wurtzite GaN [P63mc], Be on Ga's site next to interstitial F, charge -1, Cs symmetry, local vibrational mode: the 2nd highest of 7 by HSE06 at r2SCAN's lattice (remark: may lie within the host's longitudinal optical band) → harmonic wavenumber 782 cm⁻¹
rutile TiO2 [P42/mnm], Mg on Ti's site next to interstitial H, charge -1, C1 symmetry, local vibrational mode: the highest of 2, mainly a stretch of O-H by DFT-r2SCAN (remark: the perfect host has unstable modes in r2SCAN) → harmonic wavenumber 3553 cm⁻¹, ω$_{harm}$ (defect H → D) 2584 cm⁻¹, harmonic vibrational frequency with ¹⁸O substituted for ¹⁶O at an O site 0.97 Å from the defect H atom 3542 cm⁻¹
(101) surface of α-cristobalite SiO$_2$ with 4.9 Q³ silanols/nm², band of the C-C stretch of CH3 bonded to C (mixed with the C-C stretch of CH2 bonded to C and Si; one mode per cell) at the reacting site after the step O-H* + Si(nPr)(OMe)3 → O-Si(nPr)(OMe)2* + MeOH, supercell cross-section 1.6 nm² by DFT-PBEsol (remark: such values missed their lab check in r2SCAN+rVV10; the product may have lower forms) → harmonic wavenumber 1071 cm⁻¹
amorphous InGaZnO$_4$ surface with 6.9 OH groups per nm², loss peak (mostly the O-H stretch of OH bonded to Ga and In) in the infrared difference spectrum (after less before, reacting groups only, field normal to the surface, 20 cm-1 line width) of the step O-H* + SiH3(NiPr2) → O-SiH3* + HNiPr2, supercell cross-section 1.2 nm² by r2SCAN+rVV10 (remark: such values missed their lab check in r2SCAN+rVV10; one small patch, and a learned potential made the glass; the product may have lower forms) → harmonic wavenumber 3767 cm⁻¹
SH/H-terminated Ge(100)-(2×1) (one of each per dimer, all SH on the same side of the dimer row), band of the bend of SH bonded to Ge (the higher in wavenumber of 2 such; one mode per cell) at the reacting site before the step S-H* + HfCl4 → S-HfCl3* + HCl, supercell cross-section 1.3 nm² by rev-vdW-DF2 → harmonic wavenumber 727 cm⁻¹
bare (0001) surface of β-Si$_3$N$_4$, band of the antisymmetric C-H stretch of CH3 bonded to N (the highest in wavenumber of 3 such; one mode per cell) at the reacting site after the step SiMe3(NMe2) → SiMe3* + NMe2*, supercell cross-section 1.5 nm² by rev-vdW-DF2 (remark: such values missed their lab check in r2SCAN+rVV10; the product may have lower forms) → harmonic wavenumber 3054 cm⁻¹
H–Si(100)(2×1) with one Si–H bond per dimer atom, band of the Ru-C stretch of CH bonded to two C and Ru (mixed with the skeletal bend at CH bonded to two C and Ru; one mode per cell) at the reacting site after the step Si-H* + Ru(EtCp)(dmpd) → Si-Ru(EtCp)* + Hdmpd (dmpd = 2,4-dimethylpentadienyl), supercell cross-section 1.2 nm² by r2SCAN+rVV10 (remark: the product may have lower forms) → harmonic wavenumber 422 cm⁻¹, harmonic wavenumber after deuteration (H → D) 392 cm⁻¹
zinc-blende InP [F-43m], O on P's site next to Si on In's site, charge +2, Cs symmetry, local vibrational mode: the highest of 7 found about its light atoms, mainly a stretch of Si-O by PBEsol at r2SCAN's lattice (remark: the defect has a further local mode, which wasn't calculated) → harmonic frequency calculated in the 64-atom host supercell with one k-point 849 cm⁻¹
HfZrO4 [Pc], C on O's site next to N on O's site, polar orthorhombic phase, Hf and Zr in alternate (001) planes, charge +3, at a 4-fold site of O and a 3-fold site of O, C1 symmetry, local vibrational mode: the highest of 3, shared by the defect's C and N by DFT-r2SCAN (remark: its lab check passed, but had no case like this; the structure may be metastable in r2SCAN) → harmonic wavenumber 1418 cm⁻¹, localised-mode wavenumber in the harmonic approximation for ¹⁵N rather than ¹⁴N on the defect's N site 1397 cm⁻¹, ω$_{harm}$ (¹²C → ¹³C at the defect's C) 1388 cm⁻¹
adsorbate-free Ru(0001), band of the bend of CH bonded to two C and Ru (the 2nd highest in wavenumber of 6 such; one mode per cell) at the reacting site after the step RuCp2 → C10H9Ru* + H* (RuCp2 dissociates at a C-H bond of a ring), supercell cross-section 1.0 nm² by DFT-PBEsol (remark: such values missed their lab check in r2SCAN+rVV10; the product may have lower forms) → harmonic wavenumber 1219 cm⁻¹
2H-MoS2 [P63/mmc], Re on Mo's site next to interstitial H, 2H polytype, at the measured lattice, charge 0, Cs symmetry, local vibrational mode: the highest of 3, mainly a stretch of S-H by DFT-PBEsol → harmonic wavenumber 1925 cm⁻¹
bare Ag(111), band of the rock of CH3 bonded to Si (the highest in wavenumber of 3 such; 3 modes per cell) at the reacting site after the step SiMe3(NMe2) → SiMe3* + NMe2*, 1.2 nm² cell by r2SCAN+rVV10 (remark: such values missed their lab check in r2SCAN+rVV10; the product may have lower forms) → harmonic vibrational frequency (intensity-weighted average) 829 cm⁻¹, harmonic wavenumber after deuteration (H → D) 671 cm⁻¹